DFT results

Compound; Space group; Case; Functional; Remark; Result
4H-silicon carbide; P6_3mc, no. 186; P_{Si}-Vac_{Si} complex, hk configuration on the Si sublattice, M = 2 μB (q = +1) and 3 μB (q = 0), metastable geometry in the +1 charge state; HSE06; "the same atoms are lower as another defect; may be a broken-symmetry spin state; the spin is unsure"; "mass-weighted displacement ΔQ between charge states +1 and 0 0.74 amu^½ Å; largest atomic displacement between the +1 and 0 charge states 0.11 Å"
diamond cubic silicon; Fd-3m, no. 227; Ge_{Si}-N_{i} complex, total magnetic moment 1 μB for q = 0 and 0 μB for q = -1, metastable configuration at q = 0; HSE06; -; "mass-weighted displacement ΔQ between charge states 0 and -1 2.17 amu^½ Å; largest atomic displacement between the 0 and -1 charge states 0.41 Å"